Computed values

We ran LAK on r²SCAN geometries on a Ga atom (bonded to 4 O; 3.15 Å from the defect) at an O vacancy (charge 0; the missing O was bonded to 2 Ga and 1 Zn; nearest metals Ga at 2.3 Å, Zn at 2.7 Å, Ga at 3.1 Å, Ga at 3.2 Å and Zn at 3.5 Å) in amorphous InGaZnO₄ (remark: such values missed their lab check; a learned potential made the glass; includes a lasting rearrangement of the glass; the sign means little, as η is near 1) and found that its C_Q (e²qQ/h) of ⁷¹Ga is -12.4 MHz.